DFT results

| crystal | system | functional | remark | energy change on moving the solute from an interstitial site in bulk Mo to the segregation site [eV] |
|---|---|---|---|---|
| B at the bcc Mo Σ13 (510)[001] symmetric tilt boundary | most stable interstitial site, one solute atom per 0.76 nm² | DFT (r2SCAN) | this method missed its lab check | -3.96 |